Computed values

r²SCAN gives AuMo₂Se₄ (space group Fd3̄m) (remark: not the ground state) an incompressibility of 83 GPa. r²SCAN gives Cr₃N₂ (space group R3̄c) an incompressibility of 327 GPa.